Computed values

Task: estimate the r²SCAN result for P at the Σ13 (510)[001] symmetric tilt grain boundary in bcc Mo (replacing molybdenum 1.3 Å from the grain-boundary plane, one solute atom for every 0.76 nm²) (remark: this method missed its lab check).
Answer: dopant or impurity segregation energy, bulk Mo substitutional site as zero (negative if trapped) -1.93 eV